Simulation summary

At the r2SCAN+U+rVV10 level, HgFe2Br8 (C2/m) shows a field gradient Vzz (Fe) of -4.04 ×10²¹ V/m² and a field gradient's asymmetry (Fe) of 0.60.
At the r2SCAN meta-GGA level, La5MgAg4 (P4/mmm) shows a field gradient Vzz (Mg) of 0.36 ×10²¹ V/m², a field gradient's asymmetry (Mg) of 0.00, a quadrupole coupling size (Mg) of 1.75 MHz and a highest NQR line (Mg) of 0.526 MHz.
At the r2SCAN meta-GGA level, AuInSn2 (Cmcm) shows a field gradient Vzz (In) of -7.35 ×10²¹ V/m², a field gradient's asymmetry (In) of 0.79, a quadrupole coupling size (In) of 137 MHz, a highest NQR line (In) of 21.7 MHz, a field gradient Vzz (Sn) of 4.68 ×10²¹ V/m² and a field gradient's asymmetry (Sn) of 0.35.
According to r2SCAN meta-GGA, ThB12H12 (Cc) has a field gradient Vzz (Th) of 19.0 ×10²¹ V/m², a field gradient's asymmetry (Th) of 0.68, a quadrupole coupling size (Th) of 1431 MHz and a highest NQR line (Th) of 399 MHz.